Simulation summary

compound	case	functional	remark	quadrupole coupling C_Q of ¹⁷O [MHz]
a-InGaZnO4 at a low density of 5.53 g/cm³	O atom (bonded to 2 In, 1 Ga and 1 Zn; 2.63 Å from the defect) at an O vacancy holding one H (charge -1; as H on metal; the missing O was bonded to 1 In, 1 Ga and 1 Zn; nearest metals Zn at 1.8 Å, In at 2.4 Å, Ga at 2.8 Å, In at 2.9 Å and Zn at 3.0 Å)	HSE06 on r²SCAN geometries	such values missed their lab check; a learned potential made the glass; metals trap two of the electrons, and in HSE06 such forms are almost never as stable as charge +1; includes a lasting rearrangement of the glass	-2.14